DFT results

[r2SCAN+rVV10] BaSn3S4 [Pm, no. 6]: flatness of the equilibrium shape = 1.04
[r2SCAN meta-GGA] Sc4TiN4 [R-3m, no. 166]: flatness of the equilibrium shape = 1.03
[r2SCAN meta-GGA] ordered Ga0.5Al0.5N [P3m1, no. 156]: flatness of the equilibrium shape = 1, share of the equilibrium shape on its main form of face = 41 %, mean surface energy of the equilibrium shape = 2.39 J/m², formation energy of a 5 nm particle = -0.922 eV per atom
[r2SCAN+rVV10] HgGa4Sb4Te [R3m]: flatness of the equilibrium shape = 1
[r2SCAN meta-GGA] Hg13Cd2 [R-3m] (remark: with most of the surface rearranged): flatness of the equilibrium shape = 1
[r2SCAN meta-GGA] Zr15SiO32 [P1, no. 1]: flatness of the equilibrium shape = 1.08, share of the equilibrium shape on its main form of face = 24 %, sphericity of the equilibrium shape = 0.901
[r2SCAN+rVV10] beta-NaFeO2-type LiGaSe2: flatness of the equilibrium shape = 1.12, mean surface energy of the equilibrium shape = 0.58 J/m²
[r2SCAN meta-GGA] Rb2ThSi3O9 [P63/m]: flatness of the equilibrium shape = 1, share of the equilibrium shape on its main form of face = 61 %
[r2SCAN meta-GGA] Ca2BiO2(AsO4) [Cmc21, no. 36]: flatness of the equilibrium shape = 1.15, mean surface energy of the equilibrium shape = 0.74 J/m²
[r2SCAN meta-GGA] τ-Zr(HPO4)2 (remark: with most of the surface rearranged): flatness of the equilibrium shape = 1, share of the equilibrium shape on its main form of face = 43 %, mean surface energy of the equilibrium shape = 0.74 J/m², formation energy of a 5 nm particle = -2.360 eV per atom
[r2SCAN meta-GGA] Pb5Cu2(CO3)(SO4)3(OH)6 [Pmn21]: flatness of the equilibrium shape = 1.37, mean surface energy of the equilibrium shape = 0.41 J/m²
[r2SCAN+rVV10] CdSnSbP [Cc, no. 9]: flatness of the equilibrium shape = 1.126
[r2SCAN+rVV10] CdAlAsSe [R3m, no. 160]: flatness of the equilibrium shape = 1, mean surface energy of the equilibrium shape = 0.68 J/m²
[r2SCAN+rVV10] CdZn4S5 [P3m1]: flatness of the equilibrium shape = 1
[r2SCAN meta-GGA] Bi6IrO12 [R-3, no. 148]: flatness of the equilibrium shape = 1, share of the equilibrium shape on its main form of face = 74 %, formation energy of a 5 nm particle = -1.130 eV per atom
[r2SCAN+rVV10] Ag2ZrF7 [C2/c, no. 15]: flatness of the equilibrium shape = 1.29, share of the equilibrium shape on its main form of face = 36 %
[r2SCAN+rVV10] CdGa4As4S [R3m, no. 160]: flatness of the equilibrium shape = 1, mean surface energy of the equilibrium shape = 0.80 J/m²
[r2SCAN+rVV10] CdGaSbS [R3m, no. 160]: flatness of the equilibrium shape = 1, mean surface energy of the equilibrium shape = 0.58 J/m²
[r2SCAN+rVV10] Cu3AuIn4Te8 [P1, no. 1]: flatness of the equilibrium shape = 1.05, share of the equilibrium shape on its main form of face = 14 %, sphericity of the equilibrium shape = 0.924
[r2SCAN meta-GGA] Tl3Cu2Br6 [I4/mmm, no. 139]: flatness of the equilibrium shape = 1, share of the equilibrium shape on {001} = 12.7 %
[r2SCAN+rVV10] CdSiN2 [Pna21, no. 33]: flatness of the equilibrium shape = 1.061, mean surface energy of the equilibrium shape = 2.27 J/m²
[r2SCAN meta-GGA] ZrAs4O12 [Pbcn, no. 60] (remark: with most of the surface rearranged): flatness of the equilibrium shape = 1.03, formation energy of a 5 nm particle = -1.546 eV per atom
[r2SCAN meta-GGA] AgGaO2 [Pna21, no. 33]: flatness of the equilibrium shape = 1.07, mean surface energy of the equilibrium shape = 1.029 J/m²
[r2SCAN meta-GGA] HfNbO4 [I41md, no. 109]: flatness of the equilibrium shape = 1, mean surface energy of the equilibrium shape = 1.14 J/m²
[r2SCAN+rVV10] CdInSbTe [R3m, no. 160]: flatness of the equilibrium shape = 1, mean surface energy of the equilibrium shape = 0.47 J/m²
[r2SCAN meta-GGA] Y2Co5B4 [Fmmm, no. 69]: flatness of the equilibrium shape = 1.14, mean surface energy of the equilibrium shape = 2.30 J/m², formation energy of a 5 nm particle = -0.243 eV per atom
[r2SCAN meta-GGA] SrAl12O19 [P63/mmc]: flatness of the equilibrium shape = 1, mean surface energy of the equilibrium shape = 1.91 J/m², formation energy of a 5 nm particle = -3.178 eV per atom
[r2SCAN+rVV10] ZnMnS2 [P3m1, no. 156]: flatness of the equilibrium shape = 1, share of the equilibrium shape on its main form of face = 31 %, mean surface energy of the equilibrium shape = 0.78 J/m²
[r2SCAN meta-GGA] ScAlN2 [Pmc21]: flatness of the equilibrium shape = 1.1, mean surface energy of the equilibrium shape = 1.908 J/m², formation energy of a 5 nm particle = -1.519 eV per atom
[r2SCAN meta-GGA] Zr6Nb2O17 [C2, no. 5]: flatness of the equilibrium shape = 1.16, sphericity of the equilibrium shape = 0.917
[r2SCAN+rVV10] greenockite (CdS): flatness of the equilibrium shape = 1, mean surface energy of the equilibrium shape = 0.634 J/m²
[r2SCAN meta-GGA] CsSbTeO6 [Imma, no. 74]: flatness of the equilibrium shape = 1, elongation of the equilibrium shape = 1.05